Simulation summary

When an SnS-type monolayer of SnGeSSe (Ge and S above, Sn and Se below) (relaxed from a polar start) is calculated with HSE06 on r2SCAN+rVV10 geometries (remark: not checked against measurements), the calculated band gap is 1.66 eV.
We ran PBEsol on Be+Hf co-substituted AlN in the zinc blende structure (cation site fractions: Be 8.33%, Hf 8.33%) (stress-free, one quasi-random Al40Be4Hf4N48 cell) (remark: the same calculation in HSE06 missed its lab check) and found that its calculated band gap (counting any defect levels) is 2.47 eV.
We ran HSE06 on r2SCAN+rVV10 geometries on strontium and niobium co-doped ZrO2, monoclinic P21/c polymorph, 6.25% and 12.5% of cation sites respectively (stress-free, one quasi-random Zr26Nb4Sr2O64 cell) (remark: not checked against measurements) and found that its calculated band gap (counting any defect levels) is 4.56 eV.
When Mg-doped tetragonal (P42/nmc) Hf0.25Zr0.75O2 with Mg on 3.12% of cation sites and compensating vacancies on 1.56% of O sites (stress-free, one quasi-random Zr24Hf7MgO63 cell) is calculated with r2SCAN (remark: not checked against measurements), the calculated band gap (counting any defect levels) is 4.58 eV.
We ran HSE06 on r2SCAN+rVV10 geometries on a bilayer of PtSSe (Se-Pt-S from the bottom) on PtSSe (S-Pt-Se from the bottom) in AbC AbC stacking (sites lettered from the bottom, anions in capitals) (remark: not checked against measurements) and found that its calculated band gap is 1.68 eV.
We ran LDA on h-BN-like Zn0.67Mg0.33O with 4.17% Sc and 2.08% compensating vacancies on the cation sublattice, constrained to be planar (stress-free, one quasi-random Zn29Mg16Sc2O48 cell) (remark: the same calculation in HSE06 missed its lab check) and found that its calculated band gap (counting any defect levels) is 1.54 eV.
We ran HSE06 on r2SCAN+rVV10 geometries on a bilayer of SnSSe (S-Sn-Se from the bottom) in AbC AbC stacking (sites lettered from the bottom, anions in capitals) (remark: not checked against measurements) and found that its calculated band gap is 1.47 eV.
We ran DD-PBE0 on r2SCAN+rVV10 geometries on NaCl-type CaO with 2 Zn substituted for Ca per 16 formula units (one quasi-random cell, stress-free, space group Fmm2) (remark: not checked against measurements) and found that its calculated band gap is 5.97 eV.
When perovskite BaTiO3 with 2 K for Ba and 2 Nb for Ti in 8 formula units (one quasi-random cell, stress-free, space group Cm) is calculated with HSE06 on r2SCAN+rVV10 geometries (remark: not checked against measurements), the calculated band gap is 3.44 eV.
When polar orthorhombic Hf0.5Zr0.5O2 with Ti substituting for 12.5% of the cations ((001) film at +2% biaxial strain, one quasi-random Hf14Zr14Ti4O64 cell, uniform polarization reversal with the polar and spacer layers swapping roles) is calculated with HSE06 on r2SCAN+rVV10 geometries, the calculated band gap (at the transition state) is 4.67 eV.
When wurtzite Zn0.67Mg0.33O with Ga on 8.33% of the cation sites and compensating vacancies on 4.17% of the cation sites (stress-free, one quasi-random Zn26Mg16Ga4O48 cell, uniform polarization reversal through the layered hexagonal structure) is calculated with HSE06 on r2SCAN+rVV10 geometries, the calculated band gap (at the transition state) is 3.12 eV.
We ran HSE06 on r2SCAN+rVV10 geometries on the polar Pca2₁ phase of HfO2 with 6.25 cat.% Sr and compensating vacancies on 3.12% of O sites ((001) film at -2% biaxial strain, one quasi-random Hf30Sr2O62 cell, uniform polarization reversal with the polar and spacer layers swapping roles) and found that its calculated band gap (at the transition state) is 5.56 eV.